Computed values

| crystal | case | theory | remark | Cu 2p3/2 core-level binding energy (CLBE, Fermi-level reference, aligned to one measured peak) [eV] | Cu 2p3/2 chemical shift referenced to the substrate's own Cu 2p3/2 line [eV] |
|---|---|---|---|---|---|
| clean Cu(111) | surface Cu atom (bonded to 9 Cu, and to O of the adsorbate; 0.1 Å above the adsorbate-free surface's top heavy atom) beside intact adsorbed 2,2,6,6-tetramethyl-3,5-heptanedione (enol), coverage 0.67 per nm² | PBEsol ΔSCF on r2SCAN+rVV10 geometries | its lab check passed, but had no case like this | 932.45 | -0.36 |